First-principles data

Formula	Symmetry	Case	Functional	Remark	Result
magnesia	Fm-3m, #225	vacant Mg site paired with a Ga substitutional on Mg, charge +1, spin 1, about C2v symmetry, nucleus: O with 5 Mg at 2.02 to 2.06 Å, 3.06 Å from the atom with the most spin, mean of 2 alike	r2SCAN on HSE06 geometries	-	e²qQ/h for ¹⁷O -0.66 MHz; N↑ − N↓ in the atom's Voronoi cell 0.102 electrons
HZO	Pc, #7	Y substitutional on Hf paired with a C substitutional on O, polar orthorhombic phase, Hf and Zr in alternate (001) planes, charge 0, spin 1/2, on the O site with 2 Hf and 2 Zr at a mean 2.19 Å, about C1 symmetry, nucleus: O with 2 Zr at 2.03 to 2.17 Å and 1 Hf at 2.11 Å, 2.69 Å from the atom with the most spin	r2SCAN on HSE06 geometries	this charge is never the stable one	e²qQ/h for ¹⁷O 1.29 MHz; N↑ − N↓ in the atom's Voronoi cell 0.037 electrons
alpha-Al2O3	R-3c	Zr on Al's site next to Zr on Al's site, charge +1, spin 1/2, about D3 symmetry, nucleus: O with 4 Al at 1.84 to 1.97 Å, 4.32 Å from the atom with the most spin, mean of 6 alike	r2SCAN on HSE06 geometries	-	e²qQ/h for ¹⁷O 2.08 MHz; N↑ − N↓ in the atom's Voronoi cell 0.001 electrons
monoclinic HfO2	P21/c	N on O's site next to Nb on Hf's site, charge +1, spin 1/2, on the O site with 3 Hf at a mean 2.08 Å, about C1 symmetry, nucleus: O with 3 Hf at 2.02 to 2.16 Å, 2.8 Å from the atom with the most spin	r2SCAN on HSE06 geometries	this charge is never the stable one	e²qQ/h for ¹⁷O 0.80 MHz; N↑ − N↓ in the atom's Voronoi cell 0.032 electrons
α-quartz silicon dioxide	P3221, #154	Ga substitutional on Si paired with an As substitutional on Si, charge -1, spin 1/2, about C1 symmetry, nucleus: O with 1 Si at 1.62 Å and 1 As at 1.88 Å, 1.88 Å from the atom with the most spin	DFT-HSE06	this charge is never the stable one; the sign means little, as η is near 1	e²qQ/h for ¹⁷O 5.24 MHz; asymmetry of the EFG tensor 0.99
rutile GeO2	P42/mnm	F on O's site next to N on O's site, charge +1, spin 1/2, about C2v symmetry, nucleus: O with 3 Ge at 1.81 to 1.91 Å, 2.94 Å from the atom with the most spin, mean of 2 alike	r2SCAN on HSE06 geometries	-	e²qQ/h for ¹⁷O 7.56 MHz; N↑ − N↓ in the atom's Voronoi cell -0.003 electrons
ZrSiO4	I41/amd	P on Si's site next to P on Si's site, charge +1, spin 1/2, about Cs symmetry, nucleus: O with 1 Si at 1.61 Å and 2 Zr at 2.19 to 2.21 Å, 2.21 Å from the atom with the most spin, mean of 2 alike	DD-PBE0 on HSE06 geometries	this charge is never the stable one; the sign means little, as η is near 1	e²qQ/h for ¹⁷O 2.91 MHz
hafnon (hafnium orthosilicate)	-	vacant Si site paired with a P substitutional on Si, charge 0, spin 1/2, about C1 symmetry, nucleus: O with 2 Hf at 1.94 to 1.97 Å, 2.5 Å from the atom with the most spin	PBEsol on HSE06 geometries	the sign means little, as η is near 1	e²qQ/h for ¹⁷O -0.48 MHz
monoclinic gallium(III) oxide	-	Zn substitutional on Ga paired with a S substitutional on O, charge 0, spin 1/2, on the Ga site with 4 O at a mean 1.84 Å and the O site with 3 Ga at a mean 1.91 Å, about Cs symmetry, nucleus: O with 4 Ga at 1.88 to 2.10 Å, 2.96 Å from the atom with the most spin, mean of 2 alike	r2SCAN on HSE06 geometries	this charge is never the stable one	e²qQ/h for ¹⁷O -2.54 MHz; N↑ − N↓ in the atom's Voronoi cell 0.023 electrons
monoclinic zirconium dioxide	-	C substitutional on O paired with an Al substitutional on Zr, charge 0, spin 1/2, on the O site with 3 Zr at a mean 2.09 Å, about C1 symmetry, nucleus: O with 4 Zr at 2.12 to 2.37 Å, 2.84 Å from the atom with the most spin	r2SCAN on HSE06 geometries	this charge is never the stable one	e²qQ/h for ¹⁷O -1.09 MHz; N↑ − N↓ in the atom's Voronoi cell 0.019 electrons
rutile titania	P42/mnm, #136	F substitutional on O paired with an Al substitutional on Ti, charge +1, spin 1/2, about C1 symmetry, nucleus: O with 2 Ti at 1.87 to 2.03 Å and 1 Al at 1.93 Å, 2.66 Å from the atom with the most spin	r2SCAN on HSE06 geometries	-	e²qQ/h for ¹⁷O -1.75 MHz; N↑ − N↓ in the atom's Voronoi cell 0.039 electrons
cubic yttria	-	vacant O site paired with an Al substitutional on Y, charge -1, spin 1/2, on the Y site with 6 O at a mean 2.28 Å, about C1 symmetry, nucleus: O with 4 Y at 2.25 to 2.34 Å, 4.35 Å from the atom with the most spin	r2SCAN on HSE06 geometries	-	e²qQ/h for ¹⁷O -0.92 MHz; N↑ − N↓ in the atom's Voronoi cell 0.027 electrons